Computed values

harmonic transition-state theory on r2SCAN+rVV10//rev-vdW-DF2 predicts that the reaction Ir(Cp)* → Ir(cyclo[CCHCHCHCH])* + H* on Ir(111) (remark: the same calculation in rev-vdW-DF2 missed its lab check on barriers; an adsorbate's ring lies on the surface, and has nearly left its metal) has a log10 of the backward rate constant in s⁻¹ (300 °C, per site at unit coverages) of 5.5.
harmonic transition-state theory on RPBE//rev-vdW-DF2 gives the reaction Ni(EtCp)2* → Ni(cyclo[C(CHCH3)CHCHCHCH])(EtCp)* + H* on Ni(111) (remark: an adsorbate's ring lies on the surface, and has nearly left its metal) a log10 of the backward rate constant in s⁻¹ (300 °C, per site at unit coverages) of 6.3.
harmonic transition-state theory on RPBE//rev-vdW-DF2 predicts that SiH3F(ads) → SiH2F(ads) + H(ads) on CoSi2(110) with mixed Co/Si termination (remark: it probably has a faster way to split; a reactant or product has no intact minimum) has a log10 of the backward rate constant in s⁻¹ (300 °C, per site at unit coverages) of 2.9.
harmonic transition-state theory on optB88-vdW//rev-vdW-DF2 gives the step O3* → O2* + O* on p-cymene-precovered Ru(10-15) (0.6 p-cymene/nm²) (1.69 nm² cell, cymene: p-cymene) (remark: the same calculation in rev-vdW-DF2 missed its lab check on clean surfaces' barriers; an adsorbed state may be short-lived; it may split as it lands; the search may have missed a lower arrangement of the layer; no saddle, as the path falls straight to the products; may be too fast, as any rise to the separated fragments isn't counted; a reactant or product has no intact minimum) a log10 of the backward rate constant in s⁻¹ (300 °C, per site at unit coverages) of -18.5.
harmonic transition-state theory on r2SCAN+rVV10//rev-vdW-DF2 gives the reaction Rh(cod)(Cp)* + O* → Rh(cyclo[CCHCHCHCH])(cod)* + OH* on Rh(100) (cod: 1,5-cyclooctadiene) (remark: the same calculation in rev-vdW-DF2 missed its lab check on barriers; an adsorbate's ring lies on the surface, and has nearly left its metal) a log10 of the backward rate constant in s⁻¹ (300 °C, per site at unit coverages) of -16.0.
harmonic transition-state theory on optB88-vdW//rev-vdW-DF2 gives the reaction cyclo[C(CH3)(NCH3)N(CH3)SiH2]* → SiH2N(C(CH3)(NCH3))(CH3)* on Ni/Si-terminated NiSi(010) (axes b < a < c) (remark: the same calculation in rev-vdW-DF2 missed its lab check on barriers; the barrier may be far too high, as the path may not begin at the reactant's lowest pose; the path may not begin at the reactant's pose) a log10 of the backward rate constant in s⁻¹ (300 °C) of 1.7.
harmonic transition-state theory on RPBE//rev-vdW-DF2 gives the reaction SiH3CH3* → SiH2CH3* + H* on Si-terminated MnP-type RhSi(011) (axes b < a < c) precovered with 4.4 CH2CHCH2 per nm² (periodic surface cell of 1.58 square nanometres) (remark: the barrier may be too high, as the path starts above the reactants' lowest state; the saddle is mainly another motion than the bond's breaking) a log10 of the backward rate constant in s⁻¹ (300 °C, per site at unit coverages) of -0.4 and a log10 of the reaction probability per collision from the gas (300 °C, if the layer doesn't block it) of -23.3.
harmonic transition-state theory on optB88-vdW//rev-vdW-DF2 predicts that HCN(ads) → CH(ads) + N(ads) on Ti5Si3(0001) with mixed Si/Ti termination (remark: the same calculation in rev-vdW-DF2 missed its lab check on barriers; the program warned about an electronic state; an adsorbed atom has sunk below the surface) has a log10 of the backward rate constant in s⁻¹ (300 °C, per site at unit coverages) of -20.8.